Computed values

Pt4YZr (space group F-43m, #216), at p = 5 GPa
functional: optB86b-vdW
volume per atom: 18 A^3/atom